Calculated properties

orthorhombic CrB, applied [001]–[010] shear of +1.5% by r2SCAN (remark: without LO-TO splitting) => highest zone-center phonon 837 cm⁻¹